Compound; Case; Method; Harmonic wavenumber (intensity-weighted mean) [cm-1]
Si(110) covered with hydrogen except at the reacting site; band of the bend of SiH bonded to three Si (4 modes per cell) at the reacting site before the step Si2H5* → SiH* + SiH4(g) (at two bonded surface atoms (Si-Si2H5 and Si-H)), computational cell 1.3 nm² in area; rev-vdW-DF2; 605